Calculated properties

| Formula | Symmetry | System | Method | Result |
|---|---|---|---|---|
| InGaZnO4 | P2/m | Ir incorporated on the Ga sublattice, +2 charge state, Ga and Zn arranged in ordered rows | r2SCAN | avg. Bader charge (2 Ga sites, 3.4 Å from defect center) 1.93 e; avg. Bader charge (4 Zn sites, 3.4 Å from defect center) 1.35 e; Bader partial charge q on one indium atom lying 3.7 Å from the defect center 1.95 e |
| wurtzite GaN | P63mc | interstitial O, charge 0 | r2SCAN | avg. Bader charge (2 Ga sites, 2.9 Å from defect center) 1.63 e; avg. Bader charge (2 N sites, 3.0 Å from defect center) -1.62 e; avg. Bader charge (2 N sites, 3.3 Å from defect center) -1.61 e; Bader partial charge q on one gallium atom lying 3.5 Å from the defect center 1.62 e; Bader partial charge q on one nitrogen atom lying 3.6 Å from the defect center -1.61 e; avg. Bader charge (2 N sites, 4.1 Å from defect center) -1.62 e |